{"formula": "substitutional Cl on the Ni sublattice at the Σ9 (221)/[1-10] STGB in CsCl-type NiAl", "case": "solute on the most highly compressed Ni site, 0.74 nm² of boundary per solute atom", "xc": "r2SCAN", "remark": "not checked against measurements", "ΔE_seg from a substitutional site in bulk NiAl (negative = attractive) [eV]": -0.75}
{"formula": "Cl replacing Ni at the coincidence interface between NiAl(110) and Ru(0001)", "case": "1 solute per 0.93 nm², 8:15 surface unit cell match, twist angle 30°, Ru strain -0.2% and -2.2%", "xc": "r2SCAN", "remark": "not checked against measurements; an idealized interface, with no sites tried inside the Ru", "E_seg at the most stable segregation site, relative to a substitutional site in bulk NiAl (negative if bound) [eV]": -1.84}
{"formula": "S substituting for Al at the coincidence interface of NiAl(110) with Si-terminated 3C-SiC(111)", "case": "substituting on the most compressed Al site, one solute atom per 1.16 nm², matched at 10:14 surface cells, rotated by 10.9°, SiC strained by 1.4% and -0.6%", "xc": "r2SCAN", "remark": "not checked against measurements; an idealized interface, with no sites tried inside the SiC", "ΔE_seg from a substitutional site in bulk NiAl (negative = attractive) [eV]": -0.15}
{"formula": "S on the Ni site at the coincidence interface between NiAl(110) and Ta-terminated TaN(0001) in the WC structure", "case": "1.51 nm² of interface per solute atom, surface cell ratio 13:20, relative rotation 16.1°, residual TaN strain 1.5% / -0.6%", "xc": "r2SCAN", "remark": "not checked against measurements; an idealized interface, with no sites tried inside the TaN", "E_seg at the most stable segregation site, relative to a substitutional site in bulk NiAl (negative if bound) [eV]": -2.19}
{"formula": "Cl on the Ni site at the coincidence interface between NiAl(110) and O-terminated α-quartz SiO2(0001)", "case": "1.74 nm² of interface per solute atom, surface cell ratio 15:8, relative rotation 30°, residual SiO2 strain 2.9% / 0.8%", "xc": "PBEsol", "remark": "not checked against measurements; an idealized interface, with no sites tried inside the SiO2; the partner has distorted; the solute relaxes over 1 Å off that site", "E_seg at the most stable segregation site, relative to a substitutional site in bulk NiAl (negative if bound) [eV]": -4.94}